Calculated properties

Crystal & Case & Method & Remark & Transition-state Bader charge q of the reacting silicon atom [e] & Transition-state Bader charge q of the reacting oxygen atom [e] & Transition-state Bader charge q of the reacting fluorine atom [e] & Transition-state Bader charge q of the reacting nitrogen atom [e] \\
\hline
bare α-quartz SiO₂(0001) reconstructed into surface Si–O–Si bridges & etch step (*O)2SiF2 + HF(g) + NH3(g) → (*O)SiF3 + *OH + NH3(g) (HF breaking the Si-O back bond, with NH3 as the proton's relay; once the site has reacted with 2 HF), 1.44 nm² surface cell & r2SCAN+rVV10 & the saddle covers only a later part of the step; charges from the smooth valence density & 3.28 & -1.51 & -0.84 & -1.24 \\